Computed values

Pm2YSi2 (space group P4/mbm), compare: mixture by RPBE (remark: 4f levels left out) => RPBE equilibrium volume 25.79 Å³/atom, RPBE formation energy -0.691 eV per atom
Ni5P2Sr (space group Immm, orthorhombic), compare: mixture by RPBE => RPBE equilibrium volume 14.36 Å³/atom, RPBE formation energy -0.529 eV per atom, maximum atomic moment m_max at the RPBE level 0.00 μ_B